{"compound": "amorphous In-Zn oxide (In:Zn = 1:2)", "system": "Zn atom (bonded to 4 O; 2.43 Å from the defect) at interstitial H (charge -1; as a hydroxyl; nearest metals Zn at 2.4 Å, Zn at 2.4 Å, Zn at 2.4 Å, Zn at 2.4 Å and In at 2.5 Å)", "method": "DFT-r2SCAN", "remark": "such values missed their lab check; a learned potential made the glass; it may ionize in a larger cell; metals trap two of the electrons, and in HSE06 such forms are almost never as stable as charge +1", "C_Q (e²qQ/h) of ⁶⁷Zn [MHz]": 21.8, "electric-field-gradient (EFG) asymmetry η": 0.50}
{"compound": "amorphous oxide of Ga and Zn in the atomic ratio 1:2", "system": "Zn atom (bonded to 3 O; 3.28 Å from the defect) at an O vacancy (charge +2; the missing O was bonded to 1 Ga and 3 Zn; nearest metals Zn at 2.3 Å, Zn at 2.8 Å, Zn at 3.3 Å, Zn at 3.3 Å and Zn at 3.6 Å)", "method": "DFT-r2SCAN", "remark": "such values missed their lab check; a learned potential made the glass; includes a lasting rearrangement of the glass", "C_Q (e²qQ/h) of ⁶⁷Zn [MHz]": 55.5, "electric-field-gradient (EFG) asymmetry η": 0.37}
{"compound": "amorphous Ga-Zn oxide (Ga:Zn = 2:1)", "system": "Zn atom (bonded to 4 O; 2.93 Å from the defect) at interstitial H (charge +1; as a hydroxyl; nearest metals Ga at 2.5 Å, Ga at 2.6 Å, Ga at 2.7 Å, Zn at 2.9 Å and Ga at 2.9 Å)", "method": "LAK on r2SCAN geometries", "remark": "such values missed their lab check; a learned potential made the glass; includes a lasting rearrangement of the glass", "C_Q (e²qQ/h) of ⁶⁷Zn [MHz]": -27.8}
{"compound": "amorphous phase of In-Ga-Zn-O with 1:3:6 cation stoichiometry", "system": "Zn atom (bonded to 4 O at 1.89 to 2.03 Å), quenched, defect-free, sample ID 6", "method": "DFT-r2SCAN", "remark": "such values missed their lab check; a learned potential made the glass", "C_Q (e²qQ/h) of ⁶⁷Zn [MHz]": 20.2, "electric-field-gradient (EFG) asymmetry η": 0.80}
{"compound": "amorphous oxide of In and Zn in the atomic ratio 1:3", "system": "Zn atom (bonded to 4 O; 3.55 Å from the defect) at an O vacancy holding one H (charge +1; as H on metal; the missing O was bonded to 2 In and 2 Zn; nearest metals Zn at 1.9 Å, Zn at 2.2 Å, In at 2.4 Å, In at 2.4 Å and Zn at 3.1 Å)", "method": "DFT-r2SCAN", "remark": "such values missed their lab check; a learned potential made the glass", "C_Q (e²qQ/h) of ⁶⁷Zn [MHz]": 12.1, "electric-field-gradient (EFG) asymmetry η": 0.77}
{"compound": "amorphous phase of In-Ga-Zn-O with 1:3:2 cation stoichiometry", "system": "Zn atom (bonded to 4 O at 1.88 to 2.24 Å), quenched, defect-free, sample ID 8", "method": "DFT-r2SCAN", "remark": "such values missed their lab check; a learned potential made the glass", "C_Q (e²qQ/h) of ⁶⁷Zn [MHz]": 34.0, "electric-field-gradient (EFG) asymmetry η": 0.55}
{"compound": "amorphous oxide of Ga and Zn in the atomic ratio 1:1", "system": "Zn atom (bonded to 4 O; 3.64 Å from the defect) at an O vacancy (charge 0; the missing O was bonded to 2 Ga and 1 Zn; nearest metals Ga at 1.2 Å, Ga at 1.7 Å, Zn at 2.7 Å, Ga at 3.1 Å and Zn at 3.3 Å)", "method": "DFT-r2SCAN", "remark": "such values missed their lab check; a learned potential made the glass", "C_Q (e²qQ/h) of ⁶⁷Zn [MHz]": 24.2, "electric-field-gradient (EFG) asymmetry η": 0.68}
{"compound": "amorphous In-Ga-Zn oxide (In:Ga:Zn = 2:3:1)", "system": "Zn atom (bonded to 4 O; 2.52 Å from the defect) at interstitial H (charge +1; as a hydroxyl; nearest metals Ga at 2.3 Å, Zn at 2.5 Å, In at 2.6 Å, Ga at 3.0 Å and In at 3.2 Å)", "method": "HSE06 on r2SCAN geometries", "remark": "such values missed their lab check; a learned potential made the glass", "C_Q (e²qQ/h) of ⁶⁷Zn [MHz]": 17.0}
{"compound": "amorphous oxide of In and Zn in the atomic ratio 2:1", "system": "Zn atom (bonded to 4 O at 1.94 to 2.00 Å), quenched, defect-free, sample ID 7", "method": "DFT-r2SCAN", "remark": "such values missed their lab check; a learned potential made the glass; the sign means little, as η is near 1", "C_Q (e²qQ/h) of ⁶⁷Zn [MHz]": 16.0, "electric-field-gradient (EFG) asymmetry η": 0.92}
{"compound": "amorphous In-Zn oxide (In:Zn = 1:5)", "system": "Zn atom (bonded to 4 O; 2.62 Å from the defect) at interstitial H (charge +1; as a hydroxyl; nearest metals Zn at 2.4 Å, Zn at 2.5 Å, Zn at 2.5 Å, Zn at 2.6 Å and In at 2.7 Å)", "method": "HSE06 on r2SCAN geometries", "remark": "such values missed their lab check; a learned potential made the glass", "C_Q (e²qQ/h) of ⁶⁷Zn [MHz]": 30.8}
{"compound": "amorphous oxide of Ga and Zn in the atomic ratio 1:5", "system": "Zn atom (bonded to 4 O; 3.34 Å from the defect) at interstitial H (charge -1; as H on metal; nearest metals Zn at 1.7 Å, Zn at 2.0 Å, Zn at 2.4 Å, Zn at 2.5 Å and Zn at 2.9 Å)", "method": "DFT-r2SCAN", "remark": "such values missed their lab check; a learned potential made the glass; usually not the lowest form at this charge", "C_Q (e²qQ/h) of ⁶⁷Zn [MHz]": 24.3, "electric-field-gradient (EFG) asymmetry η": 0.48}
{"compound": "amorphous In-Zn oxide (In:Zn = 1:1)", "system": "Zn atom (bonded to 4 O at 1.92 to 2.02 Å) (the lower in coupling of 2 such), defect-free, quenched sample 7", "method": "HSE06 on r2SCAN geometries", "remark": "such values missed their lab check; a learned potential made the glass", "C_Q (e²qQ/h) of ⁶⁷Zn [MHz]": 17.2}